DFT results

Formula & Symmetry & Functional & Average volume per atom [A^3/atom] \\
\hline
HfZr2NiAu2Al3 & Amm2 & r2SCAN & 17.5 \\
triclinic SnAg2AsSe4 & P1, triclinic & r2SCAN & 23.4 \\
tetragonal Cu2Pd9Hf & P4/mmm, tetragonal & r2SCAN & 14.8 \\
K5CdF8 & I-4 & r2SCAN & 15.9 \\
monoclinic Pb2Te2O7 & Cm, monoclinic & r2SCAN & 17.2 \\
orthorhombic ZrMgGe & Pnma, orthorhombic & r2SCAN & 18.9 \\
monoclinic C10H8ClN3O4 & P2_1, monoclinic & r2SCAN+rVV10 & 10.2 \\
cubic Mn3CaTl4F12 & Im-3m, cubic & r2SCAN+U & 15.8 \\
triclinic C18H16CdN14O2 & P-1, triclinic & r2SCAN+rVV10 & 9.4 \\
AgAuAl2Te4 & I-42m & r2SCAN+rVV10 & 29.9 \\
tetragonal Mg3ScLa4 & P4/mmm, tetragonal & r2SCAN & 31.5 \\
tetragonal Cu5PdBaP2 & P4/mmm, tetragonal & r2SCAN & 16.6 \\
monoclinic NbHfTe4 & C2/m, monoclinic & r2SCAN+rVV10 & 28.7 \\
monoclinic CeCI & C2/m, monoclinic & r2SCAN+rVV10 & 26.6 \\
Ag8Al2Sn & C2/m & r2SCAN & 17.4 \\
Fe3Co & Pmma & r2SCAN & 11.5 \\